Simulation summary

Rb2KRhF6 (#225), holes | r²SCAN+SOC (remark: The holes are so heavy that they may hop rather than move in bands, which the calculation assumes) | S (300 K, doping 1e+18 cm⁻³): 820 uV/K | S (300 K, doping 1e+19 cm⁻³): 622 uV/K | S (300 K, doping 1e+20 cm⁻³): 423 uV/K | S (300 K, doping 1e+21 cm⁻³): 219 uV/K
ordered Ba0.5Ca0.5Al2O4 (#44), holes | r²SCAN+SOC (remark: The holes are so heavy that they may hop rather than move in bands, which the calculation assumes) | S (300 K, doping 1e+18 cm⁻³): 753 uV/K | S (300 K, doping 1e+19 cm⁻³): 555 uV/K | S (300 K, doping 1e+20 cm⁻³): 356 uV/K | S (300 K, doping 1e+21 cm⁻³): 155 uV/K
Be3N2 (Ia-3), holes | r²SCAN+SOC | S (300 K, doping 1e+18 cm⁻³): 651 uV/K | S (300 K, doping 1e+19 cm⁻³): 453 uV/K | S (300 K, doping 1e+20 cm⁻³): 258 uV/K | S (300 K, doping 1e+21 cm⁻³): 91 uV/K
Pb3ZrTi2O9 (Cm), holes | r²SCAN+SOC | S (300 K, doping 1e+18 cm⁻³): 502 uV/K | S (300 K, doping 1e+19 cm⁻³): 306 uV/K | S (300 K, doping 1e+20 cm⁻³): 128 uV/K | S (300 K, doping 1e+21 cm⁻³): 28 uV/K
SrPtGe (#198), holes | r²SCAN+SOC (remark: The undoped crystal's own electrons and holes change the coefficient by 10 μV/K or more up to 10²¹ per cm³ at 300 K, up to 10²¹ at 600 K and up to 10²¹ at 900 K, and the second set's often at heavier doping and lower temperature too. Those values hang on the overlap, and on giving electrons and holes the same relaxation time. HSE06 gives these bands no gap) | S (300 K, doping 1e+18 cm⁻³): 7 uV/K | S (300 K, doping 1e+19 cm⁻³): 7 uV/K | S (300 K, doping 1e+20 cm⁻³): 7 uV/K | S (300 K, doping 1e+21 cm⁻³): 7 uV/K
PtSeS (P3m1), holes | HSE06+SOC | S (300 K, doping 1e+18 cm⁻³): 465 uV/K | S (300 K, doping 1e+19 cm⁻³): 271 uV/K | S (300 K, doping 1e+20 cm⁻³): 110 uV/K | S (300 K, doping 1e+21 cm⁻³): 35 uV/K
Ba2SrSnS4 (#74), holes | r²SCAN+SOC | S (300 K, doping 1e+18 cm⁻³): 622 uV/K | S (300 K, doping 1e+19 cm⁻³): 424 uV/K | S (300 K, doping 1e+20 cm⁻³): 238 uV/K | S (300 K, doping 1e+21 cm⁻³): 95 uV/K
Ti2SnO6 (P-31m), holes | HSE06+SOC | S (300 K, doping 1e+18 cm⁻³): 646 uV/K | S (300 K, doping 1e+19 cm⁻³): 448 uV/K | S (300 K, doping 1e+20 cm⁻³): 250 uV/K | S (300 K, doping 1e+21 cm⁻³): 80 uV/K
CsOH (#62), free carriers (electrons) | r²SCAN+SOC | S (300 K, doping 1e+18 cm⁻³): -498 uV/K | S (300 K, doping 1e+19 cm⁻³): -304 uV/K | S (300 K, doping 1e+20 cm⁻³): -143 uV/K | S (300 K, doping 1e+21 cm⁻³): -36 uV/K
SrLaAlO4 (#107), free carriers (electrons) | r²SCAN+SOC | S (300 K, doping 1e+18 cm⁻³): -446 uV/K | S (300 K, doping 1e+19 cm⁻³): -253 uV/K | S (300 K, doping 1e+20 cm⁻³): -93 uV/K | S (300 K, doping 1e+21 cm⁻³): -23 uV/K
cubic ZrPt3, free carriers (electrons) | HSE06+SOC | S (300 K, doping 1e+18 cm⁻³): -7 uV/K | S (300 K, doping 1e+19 cm⁻³): -8 uV/K | S (300 K, doping 1e+20 cm⁻³): -6 uV/K | S (300 K, doping 1e+21 cm⁻³): -11 uV/K
Cs2YbCl4 (#139), holes | r²SCAN+SOC (remark: The undoped crystal's own electrons and holes change the coefficient by 10 μV/K or more up to 10¹⁹ per cm³ at 300 K, up to 10²¹ at 600 K and up to 10²¹ at 900 K, and the second set's often at heavier doping and lower temperature too. Those values, of which some even have their sign reversed, hang on the gap, and on giving electrons and holes the same relaxation time. r2SCAN usually makes a gap too narrow. HSE06 gives these bands a gap of 2.19 eV; The holes are so heavy that they may hop rather than move in bands, which the calculation assumes) | S (300 K, doping 1e+18 cm⁻³): -462 uV/K | S (300 K, doping 1e+19 cm⁻³): 456 uV/K | S (300 K, doping 1e+20 cm⁻³): 448 uV/K | S (300 K, doping 1e+21 cm⁻³): 251 uV/K
ordered Sr0.5Ca0.5HfO3 (#44), free carriers (electrons) | r²SCAN+SOC | S (300 K, doping 1e+18 cm⁻³): -463 uV/K | S (300 K, doping 1e+19 cm⁻³): -268 uV/K | S (300 K, doping 1e+20 cm⁻³): -103 uV/K | S (300 K, doping 1e+21 cm⁻³): -35 uV/K
alpha-NaOH (Cmcm), holes | r²SCAN+SOC | S (300 K, doping 1e+18 cm⁻³): 729 uV/K | S (300 K, doping 1e+19 cm⁻³): 531 uV/K | S (300 K, doping 1e+20 cm⁻³): 336 uV/K | S (300 K, doping 1e+21 cm⁻³): 165 uV/K
BaAl2O(BO3)2 (#155), free carriers (electrons) | r²SCAN+SOC | S (300 K, doping 1e+18 cm⁻³): -415 uV/K | S (300 K, doping 1e+19 cm⁻³): -223 uV/K | S (300 K, doping 1e+20 cm⁻³): -74 uV/K
KNaTiO3 (C2/c), electrons | HSE06+SOC (remark: The electrons are so heavy that they may hop rather than move in bands, which the calculation assumes) | S (300 K, doping 1e+18 cm⁻³): -705 uV/K | S (300 K, doping 1e+19 cm⁻³): -507 uV/K | S (300 K, doping 1e+20 cm⁻³): -312 uV/K | S (300 K, doping 1e+21 cm⁻³): -138 uV/K
Bi4GeTe6S (#164), free carriers (electrons) | HSE06+SOC | S (300 K, doping 1e+18 cm⁻³): -143 uV/K | S (300 K, doping 1e+19 cm⁻³): -151 uV/K | S (300 K, doping 1e+20 cm⁻³): -43 uV/K
ZrSe3 (#11), free carriers (electrons) | r²SCAN+SOC (remark: The undoped crystal's own electrons and holes change the coefficient by 10 μV/K or more up to 10¹⁸ per cm³ at 600 K and up to 10¹⁹ at 900 K, and the second set's often at heavier doping and lower temperature too. Those values hang on the gap, and on giving electrons and holes the same relaxation time. r2SCAN usually makes a gap too narrow. HSE06 gives these bands a gap of 0.93 eV) | S (300 K, doping 1e+18 cm⁻³): -568 uV/K | S (300 K, doping 1e+19 cm⁻³): -371 uV/K | S (300 K, doping 1e+20 cm⁻³): -184 uV/K | S (300 K, doping 1e+21 cm⁻³): -45 uV/K
Sr4Hf3ZrO12 (P-1), electrons | HSE06+SOC | S (300 K, doping 1e+18 cm⁻³): -472 uV/K | S (300 K, doping 1e+19 cm⁻³): -283 uV/K | S (300 K, doping 1e+20 cm⁻³): -140 uV/K | S (300 K, doping 1e+21 cm⁻³): -54 uV/K
beta-CuI (#164), free carriers (electrons) | HSE06+SOC | S (300 K, doping 1e+18 cm⁻³): -315 uV/K | S (300 K, doping 1e+19 cm⁻³): -138 uV/K | S (300 K, doping 1e+20 cm⁻³): -38 uV/K
Bi2Te3 (#12), free carriers (electrons) | r²SCAN+SOC (remark: The undoped crystal's own electrons and holes change the coefficient by 10 μV/K or more up to 10¹⁹ per cm³ at 300 K, up to 10¹⁹ at 600 K and up to 10²⁰ at 900 K, and the second set's often at heavier doping and lower temperature too. Those values hang on the gap, and on giving electrons and holes the same relaxation time. r2SCAN usually makes a gap too narrow. HSE06 gives these bands a gap of 0.13 eV) | S (300 K, doping 1e+18 cm⁻³): -81 uV/K | S (300 K, doping 1e+19 cm⁻³): -151 uV/K | S (300 K, doping 1e+20 cm⁻³): -60 uV/K | S (300 K, doping 1e+21 cm⁻³): -17 uV/K
Ca2B2O5 (#14), holes | r²SCAN+SOC | S (300 K, doping 1e+18 cm⁻³): 714 uV/K | S (300 K, doping 1e+19 cm⁻³): 516 uV/K | S (300 K, doping 1e+20 cm⁻³): 318 uV/K | S (300 K, doping 1e+21 cm⁻³): 120 uV/K
C4H9NaO7 (P-1), electrons | HSE06+SOC | S (300 K, doping 1e+18 cm⁻³): -649 uV/K | S (300 K, doping 1e+19 cm⁻³): -451 uV/K | S (300 K, doping 1e+20 cm⁻³): -253 uV/K | S (300 K, doping 1e+21 cm⁻³): -72 uV/K
BaAsS2 (#14), free carriers (electrons) | r²SCAN+SOC | S (300 K, doping 1e+18 cm⁻³): -540 uV/K | S (300 K, doping 1e+19 cm⁻³): -344 uV/K | S (300 K, doping 1e+20 cm⁻³): -158 uV/K | S (300 K, doping 1e+21 cm⁻³): -32 uV/K
ordered Ba0.5Sr0.5O (#166), holes | HSE06+SOC | S (300 K, doping 1e+18 cm⁻³): 731 uV/K | S (300 K, doping 1e+19 cm⁻³): 533 uV/K | S (300 K, doping 1e+20 cm⁻³): 342 uV/K | S (300 K, doping 1e+21 cm⁻³): 186 uV/K
MgP4 (P21/c), electrons | r²SCAN+SOC (remark: The undoped crystal's own electrons and holes change the coefficient by 10 μV/K or more up to 10¹⁸ per cm³ at 900 K, and the second set's often at heavier doping and lower temperature too. Those values hang on the gap, and on giving electrons and holes the same relaxation time. r2SCAN usually makes a gap too narrow. HSE06 gives these bands a gap of 1.20 eV) | S (300 K, doping 1e+18 cm⁻³): -474 uV/K | S (300 K, doping 1e+19 cm⁻³): -280 uV/K | S (300 K, doping 1e+20 cm⁻³): -117 uV/K | S (300 K, doping 1e+21 cm⁻³): -24 uV/K
Ba2Bi2O2S3 (#12), holes | HSE06+SOC | S (300 K, doping 1e+18 cm⁻³): 478 uV/K | S (300 K, doping 1e+19 cm⁻³): 285 uV/K | S (300 K, doping 1e+20 cm⁻³): 136 uV/K | S (300 K, doping 1e+21 cm⁻³): 48 uV/K
monazite-type BiPO4 (P21/c), electrons | r²SCAN+SOC | S (300 K, doping 1e+18 cm⁻³): -590 uV/K | S (300 K, doping 1e+19 cm⁻³): -393 uV/K | S (300 K, doping 1e+20 cm⁻³): -205 uV/K | S (300 K, doping 1e+21 cm⁻³): -70 uV/K
ordered SrHf0.75Ti0.25O3 (#2), free carriers (electrons) | HSE06+SOC | S (300 K, doping 1e+18 cm⁻³): -539 uV/K | S (300 K, doping 1e+19 cm⁻³): -341 uV/K | S (300 K, doping 1e+20 cm⁻³): -146 uV/K | S (300 K, doping 1e+21 cm⁻³): -20 uV/K
LiCa2C3H (P4/mbm), holes | HSE06+SOC | S (300 K, doping 1e+18 cm⁻³): 387 uV/K | S (300 K, doping 1e+19 cm⁻³): 198 uV/K | S (300 K, doping 1e+20 cm⁻³): 63 uV/K
Cs2AgTaS4 (#70), free carriers (electrons) | HSE06+SOC | S (300 K, doping 1e+18 cm⁻³): -607 uV/K | S (300 K, doping 1e+19 cm⁻³): -410 uV/K | S (300 K, doping 1e+20 cm⁻³): -224 uV/K | S (300 K, doping 1e+21 cm⁻³): -76 uV/K
SbN2F5 (Immm), electrons | r²SCAN+SOC | S (300 K, doping 1e+18 cm⁻³): -539 uV/K | S (300 K, doping 1e+19 cm⁻³): -342 uV/K | S (300 K, doping 1e+20 cm⁻³): -160 uV/K | S (300 K, doping 1e+21 cm⁻³): -50 uV/K